| crystal | space group | case | theory | remark | result |
|---|---|---|---|---|---|
| PdNiGeSi | Pm | (001) in-plane biaxial strain of +4.5%, no out-of-plane cell relaxation | DFT-PBE | - | electronic density of states near the Fermi level (within about 0.2 eV) 0.276 states/eV per atom; strain energy 49.46 meV atom⁻¹; ⟨σ∥⟩ (tension positive) 10.63 GPa |
| Si4C3Ge | Pmm2 | at 2 GPa | GFN1-xTB (tight binding) | - | electronic density of states near the Fermi level (within about 0.2 eV) 0.139 states/eV per atom |
| Au₃Ag₂Cu₂Sn₂ | P3m1 | - | revPBE | - | electronic density of states near the Fermi level (within about 0.2 eV) 0.257 states/eV per atom |
| SrNb2C2 | P2/m | +1% biaxial strain in the (010) plane | TPSS | - | electronic density of states near the Fermi level (within about 0.2 eV) 0.585 states/eV per atom |
| ZrSeTe | P6̄m2 | - | rev-vdW-DF2 | doubtful | electronic density of states near the Fermi level (within about 0.2 eV) 0.416 states/eV per atom |
| NbWO₄ | Cmmm | under biaxial strain of +3.6% in the (001) plane | PBEsol+SOC | - | electronic density of states near the Fermi level (within about 0.2 eV) 0.489 states/eV per atom |
| NbPtS₂Se₂ | C2/m | - | rVV10 | - | electronic density of states near the Fermi level (within about 0.2 eV) 0.595 states/eV per atom |
| NbWS₂Se₂ | P3m1 | - | PBE+D3(BJ) | - | electronic density of states near the Fermi level (within about 0.2 eV) 0.462 states/eV per atom |
| TaNb3C2N2 | I4/mmm | -1.5% biaxial strain in the (001) plane | DFT-r2SCAN | - | electronic density of states near the Fermi level (within about 0.2 eV) 0.381 states/eV per atom; ⟨σ∥⟩ (tension positive) -12.93 GPa |
| Ag₂InAl₃ | Fmm2 | - | optB88-vdW | - | electronic density of states near the Fermi level (within about 0.2 eV) 0.377 states/eV per atom |
| CaC2-type LuC₂ | - | - | AM05+SOC | - | electronic density of states near the Fermi level (within about 0.2 eV) 0.227 states/eV per atom; ⟨vF⟩ 10.26 10⁵ m/s |
| AuBiTe₂ | P3m1 | - | DFT-PBEsol | - | electronic density of states near the Fermi level (within about 0.2 eV) 0.291 states/eV per atom; ⟨vF⟩ 4.631 10⁵ m/s |
| RuNiGeSi | P4mm | - | DFT-PBE | - | electronic density of states near the Fermi level (within about 0.2 eV) 0.343 states/eV per atom; isotropically averaged Drude plasma energy 4.837 eV; unscreened plasma energy in the basal plane 5.167 eV; c-axis Drude plasma frequency 4.096 eV; ρ × λ (directional average) 12.74 10⁻¹⁶ Ω m²; basal-plane ρλ 11.35 10⁻¹⁶ Ω m² |
| Ga2TeS | R-3m | - | WC | - | electronic density of states near the Fermi level (within about 0.2 eV) 0.426 states/eV per atom; ⟨vF⟩ 8.606 10⁵ m/s |
| PtSSe | - | two-dimensional crystal | DFT (LDA) | - | electronic density of states near the Fermi level (within about 0.2 eV) 0.806 states/eV per atom |
| GeCSi₆ | Pm | under biaxial strain of -1.5% in the (001) plane | DFT-r2SCAN | - | electronic density of states near the Fermi level (within about 0.2 eV) 0.085 states/eV per atom |
| PtReSe₄ | P3m1 | pressurized to 1.5 GPa | rev-vdW-DF2 | - | electronic density of states near the Fermi level (within about 0.2 eV) 0.561 states/eV per atom; DOS spin polarization near EF 76.39 %; highest spin moment of any atom 0.842 μB |
| Ta₂WGe₆ | C222 | -3% strain applied along the [100] axis | rSCAN | - | electronic density of states near the Fermi level (within about 0.2 eV) 0.279 states/eV per atom |
| LuGaGe | Imma | with the lattice vectors of LuGaSn | revPBE+D3(BJ) | - | electronic density of states near the Fermi level (within about 0.2 eV) 0.541 states/eV per atom |
| Pt2Si3C3Sn2 | P3m1 | +2.4% biaxial strain in the (11-20) plane, other dimensions held | optB86b-vdW | - | electronic density of states near the Fermi level (within about 0.2 eV) 0.312 states/eV per atom |
| NbLi | Pm3̄m | - | DFT-PBEsol | - | electronic density of states near the Fermi level (within about 0.2 eV) 0.639 states/eV per atom; ⟨vF⟩ 4.913 10⁵ m/s |
| Pt₂Pd₂GeSi₃ | Pm | - | DFT-PBE | - | electronic density of states near the Fermi level (within about 0.2 eV) 0.285 states/eV per atom |
| AuPtCd₂Pb₂ | F222 | - | AM05 | doubtful | electronic density of states near the Fermi level (within about 0.2 eV) 0.467 states/eV per atom |
| kotulskite (PdTe) | P6₃/mmc | - | DFT-r2SCAN | - | electronic density of states near the Fermi level (within about 0.2 eV) 0.492 states/eV per atom; ⟨vF⟩ 5.899 10⁵ m/s |
| NbAg | Cmmm | - | DFT (LDA) | - | electronic density of states near the Fermi level (within about 0.2 eV) 0.755 states/eV per atom; ⟨vF⟩ 5.455 10⁵ m/s |
| Pb₂ZrNbO₆ | Fm3̄m | under biaxial strain of +2.4% in the (001) plane | DFT-PBEsol | - | electronic density of states near the Fermi level (within about 0.2 eV) 0.388 states/eV per atom; strain energy 16.28 meV atom⁻¹; ⟨σ∥⟩ (tension positive) 7.865 GPa |
| In₂GaTe₃ | P3̄m1 | - | DFT-PBEsol | doubtful | electronic density of states near the Fermi level (within about 0.2 eV) 0.383 states/eV per atom |
| Cs₂HgInBr₆ | P4/mmm | with the lattice vectors of Cs₂AuInBr₆ | DFT-PBEsol | doubtful | electronic density of states near the Fermi level (within about 0.2 eV) 0.099 states/eV per atom |
| Hf4Nb | P-3m1 | at 1.5 GPa | DFT-PBE | - | electronic density of states near the Fermi level (within about 0.2 eV) 0.864 states/eV per atom |
| Cu₂SBr₂ | Pmmm | - | r2SCAN+D4 | - | electronic density of states near the Fermi level (within about 0.2 eV) 0.910 states/eV per atom |
| RhPtAl₂ | C2/m | - | PW91 | - | electronic density of states near the Fermi level (within about 0.2 eV) 0.576 states/eV per atom; ⟨vF⟩ 5.094 10⁵ m/s |
| Pt₂GeNi | Pmn2₁ | with the lattice vectors of Pt₂GeSi | DFT (LDA) | - | electronic density of states near the Fermi level (within about 0.2 eV) 0.835 states/eV per atom |